Computed values

Crystal  Symmetry  Case  Method  Remark  Highest zone-center phonon [cm-1]
half-Heusler IrHfSb  F-43m  -  r2SCAN  without LO-TO splitting  177
lithium hydrogen selenide  Cc  -1.6% uniaxial strain along [001]  PBEsol  without LO-TO splitting  2231
Ir5W  Cmmm  -  PET-OMAD-S (machine-learned potential)  without LO-TO splitting  209
PtLiCsF6  P312  -  HSE06  without LO-TO splitting  607